formula  case  theory  remark  Al 2p3/2 core-level shift with respect to the substrate line [eV]  initial-state contribution to the Al 2p3/2 core-level shift relative to the substrate peak [eV]  ΔBE_final(Al 2p3/2) vs. substrate peak [eV]
bare AlN(10-10)  surface Al atom (bonded to H and 3 N; 0.1 Å below the adsorbate-free surface's top heavy atom) beside intact adsorbed SiH3(NMe2), coverage 1.08 per nm²  r²SCAN ΔSCF on r²SCAN+rVV10 geometries  its lab check passed, but had no case like this; at best metastable, as a reacted form is lower  -0.15  -0.17  0.02